[DFT (r2SCAN)] boron-doped AlN, hexagonal BN-like polymorph with planarity enforced, 4.17% cation-site doping, clamped to the wurtzite phase's (0001) plane at -2% biaxial strain, one quasi-random Al46B2N48 cell (remark: not checked against measurements): energy relative to the wurtzite film = 573.7 meV per formula unit
[HSE06 on r2SCAN+rVV10 geometries] boron-doped GaN, hexagonal BN-like polymorph with planarity enforced, 16.7% cation-site doping, clamped to the wurtzite phase's (0001) plane at +2% biaxial strain, one quasi-random Ga40B8N48 cell (remark: not checked against measurements): energy relative to the wurtzite film = 375.6 meV per formula unit
[DFT-PBEsol] yttrium-doped Al0.67Sc0.33N, hexagonal BN-like polymorph with planarity enforced, 8.33% cation-site doping, clamped to the wurtzite phase's (0001) plane at -1% biaxial strain, one quasi-random Al28Sc16Y4N48 cell (remark: not checked against measurements): energy relative to the wurtzite film = 241.2 meV per formula unit
[DFT (LDA)] scandium-doped GaN, hexagonal BN-like polymorph with planarity enforced, 33.3% cation-site doping, clamped to the wurtzite phase's (0001) plane at +1% biaxial strain, one quasi-random Ga32Sc16N48 cell (remark: not checked against measurements): energy relative to the wurtzite film = 252.4 meV per formula unit
[HSE06 on r2SCAN+rVV10 geometries] scandium-doped AlN, hexagonal BN-like polymorph with planarity enforced, 50% cation-site doping, clamped to the wurtzite phase's (0001) plane at -1% biaxial strain, one quasi-random Al24Sc24N48 cell (remark: not checked against measurements): energy relative to the wurtzite film = 123.9 meV per formula unit
[r2SCAN+rVV10] gallium-doped Al0.75Sc0.25N, hexagonal BN-like polymorph with planarity enforced, 8.33% cation-site doping, clamped to the wurtzite phase's (0001) plane at +2% biaxial strain, one quasi-random Al32Sc12Ga4N48 cell (remark: not checked against measurements): energy relative to the wurtzite film = 180.6 meV per formula unit
[HSE06 on r2SCAN+rVV10 geometries] yttrium-doped AlN, hexagonal BN-like polymorph with planarity enforced, 16.7% cation-site doping, clamped to the wurtzite phase's (0001) plane at -2% biaxial strain, one quasi-random Al40Y8N48 cell (remark: not checked against measurements): energy relative to the wurtzite film = 524.5 meV per formula unit
[r2SCAN+rVV10] boron-doped Al0.75Sc0.25N, hexagonal BN-like polymorph with planarity enforced, 8.33% cation-site doping, clamped to the wurtzite phase's (0001) plane at -1% biaxial strain, one quasi-random Al32Sc12B4N48 cell (remark: not checked against measurements): energy relative to the wurtzite film = 247.5 meV per formula unit
[DFT (LDA)] scandium-doped GaN, hexagonal BN-like polymorph with planarity enforced, 50% cation-site doping, clamped to the wurtzite phase's (0001) plane at +2% biaxial strain, one quasi-random Ga24Sc24N48 cell (remark: not checked against measurements): energy relative to the wurtzite film = 68.2 meV per formula unit
[DFT-PBEsol] boron-doped GaN, hexagonal BN-like polymorph with planarity enforced, 8.33% cation-site doping, clamped to the wurtzite phase's (0001) plane at 0% biaxial strain, one quasi-random Ga44B4N48 cell (remark: not checked against measurements): energy relative to the wurtzite film = 468.7 meV per formula unit
[HSE06 on r2SCAN+rVV10 geometries] layered hexagonal (held flat) GaN with La on 16.7% of the cation sites, clamped to the wurtzite phase's (0001) plane at +2% biaxial strain, one quasi-random Ga40La8N48 cell (remark: not checked against measurements): energy relative to the wurtzite film = 393.7 meV per formula unit
[DFT-PBEsol] scandium-doped AlN, hexagonal BN-like polymorph with planarity enforced, 25% cation-site doping, clamped to the wurtzite phase's (0001) plane at -1% biaxial strain, one quasi-random Al36Sc12N48 cell (remark: not checked against measurements): energy relative to the wurtzite film = 312.2 meV per formula unit
[r2SCAN+rVV10] magnesium-doped ZnO, hexagonal BN-like polymorph with planarity enforced, 50% cation-site doping, clamped to the wurtzite phase's (0001) plane at -3% biaxial strain, one quasi-random Zn24Mg24O48 cell (remark: not checked against measurements): energy relative to the wurtzite film = 372.0 meV per formula unit
[r2SCAN+rVV10] gallium-doped Al0.75Sc0.25N, hexagonal BN-like polymorph with planarity enforced, 16.7% cation-site doping, clamped to the wurtzite phase's (0001) plane at -1% biaxial strain, one quasi-random Al28Sc12Ga8N48 cell (remark: not checked against measurements): energy relative to the wurtzite film = 404.2 meV per formula unit
[DFT-PBEsol] scandium-doped AlN, hexagonal BN-like polymorph with planarity enforced, 16.7% cation-site doping, clamped to the wurtzite phase's (0001) plane at -2% biaxial strain, one quasi-random Al40Sc8N48 cell (remark: not checked against measurements): energy relative to the wurtzite film = 448.1 meV per formula unit
[r2SCAN+rVV10] AlN with dual cation substitution by Mg (16.7%) and Ta (8.33%) in the layered-hexagonal (h-BN-type) phase, layers held planar, clamped to the wurtzite phase's (0001) plane at -2% biaxial strain, one quasi-random Al36Mg8Ta4N48 cell (remark: not checked against measurements): energy relative to the wurtzite film = 476.2 meV per formula unit
[r2SCAN+rVV10] layered hexagonal (held flat) AlN with La on 16.7% of the cation sites, clamped to the wurtzite phase's (0001) plane at +2% biaxial strain, one quasi-random Al40La8N48 cell (remark: not checked against measurements): energy relative to the wurtzite film = 351.6 meV per formula unit
[r2SCAN+rVV10] AlN with dual cation substitution by Ca (8.33%) and Si (8.33%) in the layered-hexagonal (h-BN-type) phase, layers held planar, clamped to the wurtzite phase's (0001) plane at +1% biaxial strain, one quasi-random Al40Ca4Si4N48 cell (remark: not checked against measurements): energy relative to the wurtzite film = 391.9 meV per formula unit
[DFT (LDA)] scandium-doped GaN, hexagonal BN-like polymorph with planarity enforced, 25% cation-site doping, clamped to the wurtzite phase's (0001) plane at -3% biaxial strain, one quasi-random Ga36Sc12N48 cell (remark: not checked against measurements): energy relative to the wurtzite film = 560.3 meV per formula unit
[HSE06 on r2SCAN+rVV10 geometries] yttrium-doped GaN, hexagonal BN-like polymorph with planarity enforced, 8.33% cation-site doping, clamped to the wurtzite phase's (0001) plane at +2% biaxial strain, one quasi-random Ga44Y4N48 cell (remark: not checked against measurements): energy relative to the wurtzite film = 421.5 meV per formula unit
[HSE06 on r2SCAN+rVV10 geometries] layered hexagonal (held flat) GaN with Y on 16.7% of the cation sites, clamped to the wurtzite phase's (0001) plane at 0% biaxial strain, one quasi-random Ga40Y8N48 cell (remark: not checked against measurements): energy relative to the wurtzite film = 445.4 meV per formula unit
[HSE06 on r2SCAN+rVV10 geometries] gadolinium-doped AlN, hexagonal BN-like polymorph with planarity enforced, 8.33% cation-site doping, clamped to the wurtzite phase's (0001) plane at -3% biaxial strain, one quasi-random Al44Gd4N48 cell (remark: not checked against measurements): energy relative to the wurtzite film = 634.8 meV per formula unit
[DFT-PBEsol] layered hexagonal ZnO with buckling suppressed by constraint, clamped to the wurtzite phase's (0001) plane at +2% biaxial strain (remark: not checked against measurements): energy relative to the wurtzite film = 155.8 meV per formula unit
[DFT (LDA)] layered hexagonal (held flat) GaN with Lu on 8.33% of the cation sites, clamped to the wurtzite phase's (0001) plane at -1% biaxial strain, one quasi-random Ga44Lu4N48 cell (remark: not checked against measurements): energy relative to the wurtzite film = 567.8 meV per formula unit